monoclinic TiPd2Ag4 in C2/m, no. 12 (-1% [010] uniaxial strain) was studied in r²SCAN, where its density of states within about 0.2 eV of the Fermi level equals 0.440 states/eV per atom.